First-principles data

amorphous InGaZnO4 of low density (4.75 g/cm³), O atom (neighbours Ga at 1.80 Å (which has 4 O), Zn at 1.95 Å (4 O), In at 2.13 Å (5 O)), defect-free, quenched sample 7
functional: LAK ΔSCF on r²SCAN geometries
remark: not checked against measurements; a learned potential made the glass
oxygen 1s core-level binding energy minus its mean value in the film without defects: -0.25 eV